First-principles data

DD-PBE0 on HSE06 geometries predicts that Ga on As's site next to O on As's site in zinc-blende GaAs [F-43m] (charge 0, spin 1/2, about C1 symmetry, nucleus: As with 4 Ga at 2.44 to 2.60 Å, 3.8 Å from the atom with the most spin) (remark: the isotropic part lacks core polarization) has a ⁷⁵As isotropic hfcc of 39.5 MHz and a ⁷⁵As anisotropic hyperfine constant b (A∥ = a + 2b) of 8.57 MHz.